Calculated properties

Compound	Functional	Remark	Result
Ru(CH3C(CH)C(CH2)CH3)(CO)3/Ru(10-15)	r2SCAN+rVV10//rev-vdW-DF2	the same calculation in rev-vdW-DF2 missed its lab check	formation energy (against Ru(s), CH4(g), H2O(g) and H2(g)) 7.10 eV
atomic N adsorbed on Mo(111)	optB88-vdW//rev-vdW-DF2	the same calculation in rev-vdW-DF2 missed its lab check	formation energy (against NH3(g) and H2(g)) -0.75 eV